DFT results

| Formula | Symmetry | Method | Result |
|---|---|---|---|
| cubic Cu3 Zr1 | Fm-3m, cubic | DFT-r2SCAN | formation energy from the elements -0.09 eV/atom |
| Zr3Ir2PdZn2Al | Amm2 | DFT-r2SCAN | compression modulus 158 GPa |
| tetragonal Bi3 In4 Pb1 | I4/mcm, tetragonal | r2SCAN+rVV10 | optical absorption per unit volume of a small spherical particle in water between 400 and 700 nm 6.9 μm²/μm³; optical absorption per unit volume of a small spherical particle in water between 700 and 1350 nm 1.6 μm²/μm³ |
| orthorhombic Cu1 Ir1 O4 Zn1 | Imma, orthorhombic | r2SCAN+U | mean net atomic charge of Cu from Bader analysis 1.19 e; mean net atomic charge of Zn from Bader analysis 1.34 e; mean net atomic charge of Ir from Bader analysis 1.76 e; mean net atomic charge of O from Bader analysis -1.07 e |
| triclinic Mo3 Na1 O16 P3 | P-1, triclinic | r2SCAN+U | effective density of states in the valence band at 300 K 2.5e+20 cm^-3; separation of the two highest valence bands in the VBM spin channel 0.18 eV; energy distance to the opposite-spin VBM 0.07 eV |
| orthorhombic B5 F3 O7 Sn1 | Cmc21, orthorhombic | r2SCAN shifted to the HSE06 gap | n_a(589 nm) 1.70; real part of the refractive index for E ∥ b at 589 nm 1.62; refractive index at 589 nm for light polarized along c 1.69 |
| tetragonal Ba1 F4 Mn1 | I41/amd, tetragonal | r2SCAN+U | hole effective mass m_h* in the (001) plane 7.0 mₑ |
| cubic Ir1 Rh1 Sc1 Y1 | F-43m, cubic | DFT-r2SCAN | interband contribution to ε_2 at 0.5 eV 135; interband contribution to ε_2 at 0.75 eV 71; interband contribution to ε_2 at 1 eV 47; interband contribution to ε_2 at 1.25 eV 25; interband contribution to ε_2 at 1.5 eV 18; interband contribution to ε_2 at 2 eV 9.7 |